1. wurtzite zinc oxide, vacancy–S defect pair (V(Zn)–S(O)), charge -1, spin 1/2, about Cs symmetry, nucleus: Zn with 3 O at 1.94 to 1.96 Å and 1 S at 2.31 Å, 2.31 Å from the atom with the most spin: PBEsol on HSE06 geometries (remark: this charge is never the stable one) eQV_zz/h (⁶⁷Zn) 11.7 MHz, net spin within the atom's Voronoi cell 0.021 electrons